- dissociation of adsorbed HCOOH into adsorbed HCO and OH on Rh(111) with 1.3 cyclopentadienyl (Cp) per nm² already adsorbed, 1.57 nm² surface supercell: harmonic transition-state theory on r²SCAN+rVV10//rev-vdW-DF2 (remark: the same calculation in rev-vdW-DF2 missed its lab check on clean surfaces' barriers; any barrier to entering the layer is left out; the slab's lower magnetic state isn't used) log₁₀ of the reaction probability per gas-surface collision at 300 °C, without blocking by the layer 0.0
- α-quartz O2Si, Na interstitial defect complexed with C at the Si position, lowest-energy structure taken separately for each charge: DFT-HSE06 (remark: the supercell may bias an open shell's anisotropy; not checked against measurements) thermodynamic transition level ε(+1/0) relative to the valence band maximum at a hydrostatic volumetric strain of -1.5% 5.641 eV, thermodynamic transition level ε(+1/0) relative to the valence band maximum at a hydrostatic volumetric strain of +1.5% 5.419 eV, CTL (+1/0) referenced to the valence band edge, -2% in-plane biaxial strain on (001) 5.814 eV, CTL (+1/0) referenced to the valence band edge, +2% in-plane biaxial strain on (001) 5.206 eV, thermodynamic transition level (+1/0) relative to the valence band maximum, uniaxial stress along [100] giving -1% strain, energetically preferred orientation 5.635 eV, thermodynamic transition level (+1/0) relative to the valence band maximum, uniaxial stress along [100] giving +1% strain, energetically preferred orientation 5.458 eV
- ZnS in the cubic F-43m structure with 6.25% of the S atoms replaced by Cl (1.6×10²¹ cm⁻³), periodic neutral impurities, r2SCAN lattice of the undoped host, spin-orbit coupling neglected: TASK on r²SCAN geometries (remark: the same calculation in HSE06 missed its lab check) calculated ΔEg (undoped host, same electron density, jellium background) -0.097 eV
- cation-codoped polar orthorhombic ZrO2 containing Y (6.25% of cation sites) and Mo (3.12% of cation sites), stress-free, single Zr29Y2MoO64 special quasirandom structure, collective polarization reversal through the nonpolar tetragonal intermediate: DFT-PBEsol (remark: the same calculation in r2SCAN+rVV10 missed its lab check; real films switch at far lower fields) ideal coercive field from the steepest point of the switching energy profile, forward 8.4 MV/cm, homogeneous-switching coercive field from the path's steepest slope, backward 8.3 MV/cm